Simulation summary

Calculations on PbFCl-type lanthanum fluoroselenide with r2SCAN, fully quasi-harmonic yield a mean linear thermal expansion coefficient at room temperature within the full quasi-harmonic approximation (r2SCAN) of 15.5 ×10⁻⁶ K⁻¹.
Calculations on LuAP (lutetium orthoaluminate) with r²SCAN yield a mean linear thermal expansion coefficient at room temperature within the full quasi-harmonic approximation (r2SCAN) of 7.3 ×10⁻⁶ K⁻¹ and a proportion of the positive part of the thermal expansion coefficient α at room temperature cancelled by phonons with Grüneisen parameter γ < 0, from the r2SCAN functional of 0.0 %.